Simulation summary

Ba<sub>2</sub>MgAg<sub>3</sub>Sb<sub>4</sub> [#115] / r2SCAN+rVV10 / ε<sub>2</sub> at 3 eV excluding the intraband (Drude) term: 16 / ε<sub>2</sub> at 5 eV excluding the intraband (Drude) term: 7.5
CoRhAs [#62] / r2SCAN / volume scaling exponent of the magnetic moment: 2.51 / bulk modulus: 201 GPa